LDA on r²SCAN+rVV10 geometries predicts that a freestanding anatase-phase (I41/amd) TiO2 nanosheet with (100) faces and 8 cation layers (2×1 cell, with 2 H2O taken up on each face per 72 Å² cell) (remark: not checked against measurements; these methods wrongly put other TiO2 phases below rutile) has an energy relative to bulk rutile (P42/mnm) and isolated H2O at 0 K of 80.8 meV per cation and an energy of the parent bulk crystal relative to bulk rutile (P42/mnm) of -35.8 meV per cation.